Calculated properties

According to hybrid DFT (HSE06), BaGaSiH in P3m1 has a computed minimum direct band gap of 1.53 eV.
At the r2SCAN, against HSE06's band edges level, a Li-on-Ga substitution in β-gallia in C2/m shows an ionisation energy of the defect's deepest level with respect to the closer band edge of 1.95 eV.
At the DFT (r2SCAN) level, Zn16AsS15 in I-43m shows a total magnetic moment per atom of 0.00 Bohr magnetons per atom.
According to r2SCAN+rVV10, the (101̄7) face of rhombohedral CuSr₂O₂I in R3̄m has a surface formation energy of 0.59 J/m^2.
At the DFT (r2SCAN) level, monoclinic Au₂ZrSc in Pm shows a formation enthalpy of -0.72 eV per atom.
At the r2SCAN+rVV10 level, orthorhombic RhCeSi₂ in Cmcm shows a total magnetic moment per atom of 0.00 Bohr magnetons per atom.
According to DFT (r2SCAN), cubic Ga₂₇As₂₆Te in F4̄3m has a bulk modulus B of 65 GPa.
According to r2SCAN+rVV10, rhombohedral CuSr₂O₂Cl in R3̄m has a total magnetic moment per atom of 0.00 Bohr magnetons per atom.
According to DFT (r2SCAN), orthorhombic CdIr₂Y₂ in Immm has a formation enthalpy of -0.76 eV per atom.
According to DFT (r2SCAN), the (110) surface of LiSc2Os in Fm-3m has a surface formation energy of 1.58 J/m^2.
According to r2SCAN+rVV10, LaRhIn2 in Cmcm has a formation enthalpy of -0.77 eV per atom.
According to r2SCAN+rVV10, the (101̄1) face of hexagonal hafnium diboride has a work function φ of 4.35 eV. In the lab, HfB2 (P6/mmm) shows a work function of 3.85 eV.